Computed values

Within DFT (r2SCAN), wurtzite GaN with 8.33% Ca and 4.17% Nb on the cation sublattice (zero stress, one Ga42Ca4Nb2N48 special quasirandom structure (SQS)) (remark: not checked against measurements) is found to have a longitudinal sound speed along c at open circuit of 7.45 km/s. Within r2SCAN+rVV10, wurtzite ZnO containing 50 at.% calcium relative to total cations (zero stress, one Zn24Ca24O48 special quasirandom structure (SQS)) (remark: not checked against measurements) is found to have a longitudinal sound speed along c at open circuit of 5.90 km/s. wurtzite GaN containing 33.3 at.% lutetium relative to total cations ((0001) film, biaxial strain ε = +2%, one quasi-random cation arrangement in a Ga32Lu16N48 cell) was studied in r2SCAN+rVV10 (remark: not checked against measurements), where its longitudinal sound speed along c at open circuit equals 5.64 km/s. Within r2SCAN+rVV10, wurtzite GaN with 16.7% Be and 16.7% Hf on the cation sublattice (zero stress, one Ga32Be8Hf8N48 special quasirandom structure (SQS)) (remark: not checked against measurements) is found to have a longitudinal sound speed along c at open circuit of 6.81 km/s.